SnPbBa2O6 (P4/mmm), uniaxially strained by +1.5% along [100], zero transverse strain / MACE-MPA-0 (machine-learned potential) / strain energy: 2.144 meV/atom / σ_uniaxial (tensile > 0): 2.895 GPa
ordered Hf0.25Zr0.75O2 (C2/m), uniaxially strained by -4.5% along [010], zero transverse strain / CHGNet 0.3.0 (machine-learned potential) / strain energy: 33.72 meV/atom / σ_uniaxial (tensile > 0): -19.05 GPa
Sn2GeSiO8 (Cmmm), -1.5% biaxial strain in the (010) plane / rigid-ion Morse (force field) / strain energy: 10.24 meV/atom / direction-averaged in-plane stress σ_ip (positive for tension): -10.90 GPa
Hf2SnSiO8 (I-4m2), +3% biaxial strain in the (001) plane, other dimensions held / PBEsol / strain energy: 27.06 meV/atom / direction-averaged in-plane stress σ_ip (positive for tension): 11.17 GPa
As2O5 (Fdd2), -1.2% biaxial strain in the (100) plane / LDA / strain energy: 0.868 meV/atom / direction-averaged in-plane stress σ_ip (positive for tension): -0.816 GPa
ordered Sn0.125Si0.375Ge0.5 (P3m1), +1.2% isotropic strain within the (0001) plane / MACE-MPA-0 (machine-learned potential) / strain energy: 2.842 meV/atom / direction-averaged in-plane stress σ_ip (positive for tension): 1.583 GPa
InLi2Sb (P4/mmm), +0.8% isotropic strain within the (001) plane / PBE+D3(BJ) (remark: doubtful: the k-mesh, or the interpolation on it, may be too coarse) / strain energy: 0.643 meV/atom / direction-averaged in-plane stress σ_ip (positive for tension): 0.659 GPa
TaNbC (P-3m1), +1.5% biaxial strain in the (11-20) plane / PBE / strain energy: 9.198 meV/atom / direction-averaged in-plane stress σ_ip (positive for tension): 6.874 GPa
Ge3N4 (I-43d), +1.5% isotropic strain within the (111) plane / PET-OMAD-S (machine-learned potential) / strain energy: 6.567 meV/atom / direction-averaged in-plane stress σ_ip (positive for tension): 6.102 GPa
AlBN2 (P3m1), -3.6% isotropic strain within the (0001) plane / LDA / strain energy: 42.80 meV/atom / direction-averaged in-plane stress σ_ip (positive for tension): -25.48 GPa
GaBP2 (R3m), +1% uniaxial strain along [0001] / PBEsol / strain energy: 1.260 meV/atom / σ_uniaxial (tensile > 0): 2.610 GPa
ordered Sn0.25Si0.75 (P-4m2), +3.6% [001]/[100] shear strain / MACE-MPA-0 (machine-learned potential) / strain energy: 3.599 meV/atom / τ: 1.335 GPa
Sn3TiS4Se4 (C2/m), +1% isotropic strain within the (010) plane / r2SCAN / strain energy: 1.226 meV/atom / direction-averaged in-plane stress σ_ip (positive for tension): 0.865 GPa
NiCoFe (P3m1), -2% axial strain in the [0001] direction / MEAM (force field) / strain energy: 3.774 meV/atom / σ_uniaxial (tensile > 0): -5.343 GPa
Sn3SeTe2 (P-3m1), biaxially strained by +2.4% in the (0001) plane, cell otherwise fixed / PET-OMAD-S (machine-learned potential) / strain energy: 9.976 meV/atom / direction-averaged in-plane stress σ_ip (positive for tension): 2.182 GPa
Ti2SrBaO6 (Fm-3m), -2.4% isotropic strain within the (001) plane / MACE-MPA-0 (machine-learned potential) / strain energy: 16.28 meV/atom / direction-averaged in-plane stress σ_ip (positive for tension): -8.979 GPa
SbSeI (Pnma), -1.2% isotropic strain within the (100) plane / PET-OMAD-S+D3(BJ) (machine-learned potential) / strain energy: 1.578 meV/atom / direction-averaged in-plane stress σ_ip (positive for tension): -0.779 GPa
ordered Sc0.5Al0.5N (R3m), -0.75% isotropic strain within the (10-10) plane / PBEsol / strain energy: 1.422 meV/atom / direction-averaged in-plane stress σ_ip (positive for tension): -2.347 GPa
Ti2ZrHfSi2Ge2 (Pm), -1% isotropic strain within the (100) plane / MACE-MPA-0 (machine-learned potential) / strain energy: 2.707 meV/atom / direction-averaged in-plane stress σ_ip (positive for tension): -2.632 GPa
PtCs2Cl6 (Fm-3m), +0.75% axial strain in the [001] direction / SevenNet-l3i5 (machine-learned potential) / strain energy: 0.051 meV/atom / σ_uniaxial (tensile > 0): 0.068 GPa
Mo3WNb3 (R3m), +2% isotropic strain within the (0001) plane / PET-OMAD-S (machine-learned potential) / strain energy: 13.45 meV/atom / direction-averaged in-plane stress σ_ip (positive for tension): 6.355 GPa
Nb2CN (Pmm2), biaxially strained by +2% in the (100) plane, cell otherwise fixed / SevenNet-l3i5 (machine-learned potential) / strain energy: 18.32 meV/atom / direction-averaged in-plane stress σ_ip (positive for tension): 12.34 GPa
Al2Ga2Sb3P (P3m1), +1.5% isotropic strain within the (0001) plane / HSE06 (remark: doubtful: it includes the strain energy of another functional's geometry) / strain energy: 3.264 meV/atom
TiCu2Cs2Se4 (P4_2/mcm), -2% isotropic strain within the (001) plane / PET-MAD-S 1.6 (machine-learned potential) / strain energy: 3.854 meV/atom / direction-averaged in-plane stress σ_ip (positive for tension): -1.129 GPa
cubic perovskite SnPbO3, uniaxially strained by +2% along [001], zero transverse strain / CHGNet 0.3.0 (machine-learned potential) / strain energy: 3.921 meV/atom / σ_uniaxial (tensile > 0): 4.506 GPa
LiBO2 (I-42d), -1.5% uniaxial strain along [001], other dimensions held / PBEsol / strain energy: 1.432 meV/atom / σ_uniaxial (tensile > 0): -3.445 GPa
PtIrMoW (Pmm2), +2% axial strain in the [001] direction / SCAN (remark: doubtful) / strain energy: 9.680 meV/atom
AlGa2In2As5 (Cm), +0.5% axial strain in the [001] direction / MACE-MPA-0 (machine-learned potential) / strain energy: 0.071 meV/atom / σ_uniaxial (tensile > 0): 0.189 GPa
Ti2CaBaO6 (P4/mmm), -2.4% isotropic strain within the (110) plane / rigid-ion Morse (force field) / strain energy: 16.25 meV/atom / direction-averaged in-plane stress σ_ip (positive for tension): -9.288 GPa
zincblende Si0.5Ge0.5, biaxially strained by +1% in the (001) plane, cell otherwise fixed / PBEsol / strain energy: 2.438 meV/atom / direction-averaged in-plane stress σ_ip (positive for tension): 1.855 GPa
ordered MoS1.75Se0.25 (Pm), +0.75% axial strain in the [010] direction / PBE+D3(BJ) / strain energy: 0.561 meV/atom / σ_uniaxial (tensile > 0): 1.534 GPa
MgBaLi4Si2 (Pmm2), -2.4% isotropic strain within the (100) plane / MACE-MPA-0 (machine-learned potential) (remark: doubtful: it relaxed to a cell whose proportions differ from the given one's by over 8%) / strain energy: 3.843 meV/atom / direction-averaged in-plane stress σ_ip (positive for tension): -1.293 GPa